r2SCAN run on CaMg4Pd (Pmma, No. 51) finished: hyperbolic bandwidth = 0.00 eV, avg. Im ε_inter for λ from 800 to 2500 nm = 37
r2SCAN run on Sc4Pd5Pt (C2/m, No. 12) finished: hyperbolic bandwidth = 0.00 eV, avg. Im ε_inter for λ from 800 to 2500 nm = 35